- Ir3In2Al (space group P4/mmm, no. 123): HSE06 volume 16 Å³ per atom
- YZnGa3 (space group I4mm, no. 107): HSE06 lowest optical phonon at the zone centre (negative if imaginary) 26.00 cm⁻¹
- LaPt2Ag3 (space group P6/mmm, no. 191): HSE06 density of states within about 0.2 eV of the Fermi level 0.275 states/eV per atom
- FeIr3 (space group P4/mmm): BLYP volume 15 Å³ per atom
- Cu5Sb (space group C2/m, no. 12): r2SCAN density of states within about 0.2 eV of the Fermi level 0.243 states/eV per atom
- YRh3Sn2 (space group P6mm, no. 183): SOGGA density of states within about 0.2 eV of the Fermi level 0.261 states/eV per atom
- AgAlTeSe (space group I212121): r2SCAN mean electron mass 0.16 electron masses
- B4PAsSb2 (space group R3m), -0.5% uniaxial strain along [11-20]: PET-OMAD-S+D3(BJ) (machine-learned potential) volume 15 Å³ per atom